Computed values

Formula & Space group & Functional & Volume [Å³ per atom] \\
\hline
MnFe5 & P6/mmm & GGA-PBEsol & 10.0 \\